Compound	System	Method	Remark	Result
L12 Mg3In	crystal structure from r2SCAN	DFT (r2SCAN)	-	ballistic conductance per area (across the (001) plane) 0.764 ×10¹⁵ S/m²; ballistic conductance per area (across the (110) plane) 0.783 ×10¹⁵ S/m²; ballistic conductance per area (across the (111) plane) 0.778 ×10¹⁵ S/m²
fluorinated bixbyite Y2O3(111) at a bridging F coverage of 3.1 nm⁻²	surface F atom (bonded to 2 Y; level with the surface's top heavy atom; one of 2 alike)	HSE06 ΔSCF on r2SCAN+rVV10 geometries	its lab check passed, but had no case like this	core-level F 1s binding energy (from the vacuum level, calibrated to one measured line) 688.96 eV